Calculated properties

With DFT-PBE, we obtain for bcc indium (110) (10.8 Å film) a mean distance to the nearest neighbour of 3.228 Å, a distance between the film's outermost nuclei of 7.868 Å and a shortest distance between two atoms of 3.199 Å.
Calculations on a sheet of ZrPtS2Se2 [Pm] (1 layer) with rev-vdW-DF2 yield a mean distance to the nearest neighbour of 2.476 Å, a height between the outermost atoms of 3.289 Å, a lattice constant a of 3.660 Å and a lattice constant b of 6.024 Å.
With DFT-PBEsol, we obtain for a thin (100)-oriented layer of Pt2GeSi (about 7 Å thick (on the ordered crystal's own axes), with Sn for the outermost Ge) a mean distance to the nearest neighbour of 2.428 Å, a height between the outermost atoms of 6.394 Å and a distance from a replaced site to the nearest atom of the rest of the film of 2.714 Å.
With PBE+D3(BJ), we obtain for an atomically thin sheet of Pt4S3Se4Te [Pm, no. 6] (2 layers) a mean distance to the nearest neighbour of 2.463 Å, a height between the outermost atoms of 17.32 Å and a mean spacing of the layers of 9.752 Å.
With DFT-PBEsol, we obtain for a (10-10) slab of titanium molybdenum nitride TiMoN2 [P-3m1, no. 164] (4.9 Å film) a mean distance to the nearest neighbour of 2.030 Å, a distance between the film's outermost nuclei of 3.644 Å and a shortest distance between two atoms of 1.948 Å.
With DFT (LDA), we obtain for CuAsN2 (110) [I-42d, no. 122] (9.6 Å film) a mean distance to the nearest neighbour of 1.828 Å, a distance between the film's outermost nuclei of 8.496 Å and a shortest distance between two atoms of 1.784 Å.
With DFT-PBE, we obtain for a (110) slab of Au-Pd-Zn compound AuPdZn2 [Fm-3m, no. 225] (8.8 Å film) a mean distance to the nearest neighbour of 2.649 Å, a distance between the film's outermost nuclei of 6.720 Å and a shortest distance between two atoms of 2.581 Å.
Calculations on Ga3PAs2 (10-10) [P6_3mc, no. 186] (3.4 Å film) with DFT-PBEsol yield a mean distance to the nearest neighbour of 2.353 Å, a distance between the film's outermost nuclei of 2.079 Å and a shortest distance between two atoms of 2.293 Å.
Calculations on a (110) slab of Mn-Fe-Pt-Ni compound MnFePtNi [P4mm, no. 99] (11.4 Å film) with DFT-PBEsol yield a mean distance to the nearest neighbour of 2.467 Å, a distance between the film's outermost nuclei of 9.841 Å and a shortest distance between two atoms of 2.349 Å.
With DFT-PBE, we obtain for hcp zinc (0001) [P6_3/mmc, no. 194] (10.2 Å film) a mean distance to the nearest neighbour of 2.626 Å, a distance between the film's outermost nuclei of 7.467 Å and a shortest distance between two atoms of 2.626 Å.
With DFT-PBE, we obtain for a (11-20) film of CdHgS2 (about 8 Å thick ({110} on the underlying cubic axes), with Te for the outermost S) a mean distance to the nearest neighbour of 2.578 Å, a height between the outermost atoms of 7.697 Å and a distance from a replaced site to the nearest atom of the rest of the film of 2.761 Å.
With DFT (r2SCAN), we obtain for a (100) slab of zirconium titanium nitride ZrTi2N3 [C2/m, no. 12] (6.5 Å film) a mean distance to the nearest neighbour of 2.097 Å, a distance between the film's outermost nuclei of 4.452 Å and a shortest distance between two atoms of 1.979 Å.